Computed values

Ir2DyB2 [Fddd], 193Ir nuclear gamma resonance (NGR) spectrum | r²SCAN | quadrupole splitting (Ir): 3.85 mm/s | field gradient Vzz (Ir): 25.0 ×10²¹ V/m² | field gradient's asymmetry (Ir): 0.04
GaCu2Sc8 [C2/m] | r²SCAN | field gradient Vzz (Cu): -2.69 ×10²¹ V/m² | field gradient's asymmetry (Cu): 0.69 | quadrupole coupling size (Cu): 14.3 MHz | highest NQR line (Cu): 7.71 MHz | field gradient Vzz (Ga): 2.11 ×10²¹ V/m² | field gradient's asymmetry (Ga): 0.86
La4SbN2 [Cmcm] | r²SCAN | net magnetic moment: 0.00 μB per atom
AuCuTe2 [I-42d] | r2SCAN+rVV10 | field gradient Vzz (Au): 4.74 ×10²¹ V/m² | field gradient's asymmetry (Au): 0.00
MnRh2Cu [P4/mmm] | r2SCAN with spin–orbit coupling | orbital moments (spins along c, Mn): 0.020 μB | orbital moments (spins along c, Rh): 0.004 μB | orbital moments (spins along c, Cu): 0.008 μB | orbital moments (spins along a, Mn): 0.028 μB | orbital moments (spins along a, Rh): 0.005 μB
Bi2IrBa5 [Pnma] | r2SCAN+rVV10 | field gradient Vzz (Ir): -29.0 ×10²¹ V/m² | field gradient's asymmetry (Ir): 0.02 | quadrupole coupling size (Ir): 572 MHz | highest NQR line (Ir): 286 MHz
Ba6SnNb4O18 [R-3m], Al on Sn's site, in the growth that favours it most | r2SCAN with HSE06 band edges | formation energy with Fermi level in mid gap: 0.37 eV
Fd-3m ZnAl2O4(111) on P63/mmc MgMoN2(0001) | r2SCAN+rVV10 | work of separation: 4.39 J/m² | interface dipole: 1.19 eV
BeZnTe2 [Pmn2_1], beryllium self-interstitial | HSE | transition level above valence band (+2/+1): 0.55 eV | transition level below conduction band (+2/+1): 2.02 eV | transition level above valence band (+1/0): 0.99 eV | transition level below conduction band (+1/0): 1.58 eV | transition level below conduction band (0/-2): 0.29 eV
MnOHBr [C2/m] | r2SCAN with spin–orbit coupling | orbital moments (spins along [−0.79 1 0.37], Mn): 0.006 μB | orbital moments (spins along [0.34 1 0.85], Mn): 0.005 μB
Ir2TiZr2 [Immm] | r²SCAN | field gradient Vzz (Ir): -14.7 ×10²¹ V/m² | field gradient's asymmetry (Ir): 0.31 | quadrupole coupling size (Ir): 291 MHz | highest NQR line (Ir): 148 MHz
NiCo2YB [P4/mmm] | r2SCAN with spin–orbit coupling | orbital moments (spins along [1 −1 0], Co): 0.045 μB